Within DFT-r2SCAN, AgAu$_{8}$Ga$_{6}$ in R$\bar{3}$ is found to have a reflectance (450 nm) of 71 %, a reflectance (550 nm) of 74 %, a reflectance (633 nm) of 80 % and a reflectance (650 nm) of 80 %. Within DFT-r2SCAN, Sr2Pt4ZnAl3 in P-4m2 is found to have a reflectance (450 nm) of 54 %, a reflectance (550 nm) of 66 %, a reflectance (633 nm) of 67 % and a reflectance (650 nm) of 66 %. Within DFT-r2SCAN, BiPd2Se3 in P-3m1 is found to have a reflectance (450 nm) of 56 %, a reflectance (550 nm) of 58 %, a reflectance (633 nm) of 60 % and a reflectance (650 nm) of 61 %. Ca$_{2}$NiCuGa in Imm2 was studied in DFT-r2SCAN, where its reflectance (450 nm) equals 56 %, its reflectance (550 nm) equals 60 %, its reflectance (633 nm) equals 58 % and its reflectance (650 nm) equals 58 %. Within r2SCAN+rVV10, Ba$_{2}$SrSnO in Imma is found to have a reflectance (450 nm) of 36 %, a reflectance (550 nm) of 36 %, a reflectance (633 nm) of 37 % and a reflectance (650 nm) of 38 %. Sc$_{2}$Mg$_{3}$Zn$_{3}$ in R3m was studied in DFT-r2SCAN, where its reflectance (450 nm) equals 50 %, its reflectance (550 nm) equals 52 %, its reflectance (633 nm) equals 52 % and its reflectance (650 nm) equals 52 %. CaIn$_{6}$Ga$_{2}$ in C2/m was studied in DFT-r2SCAN, where its reflectance (450 nm) equals 81 %, its reflectance (550 nm) equals 82 %, its reflectance (633 nm) equals 82 % and its reflectance (650 nm) equals 82 %. Ca2ScIn3 in Cmmm was studied in DFT-r2SCAN, where its reflectance (450 nm) equals 60 %, its reflectance (550 nm) equals 62 %, its reflectance (633 nm) equals 58 % and its reflectance (650 nm) equals 58 %.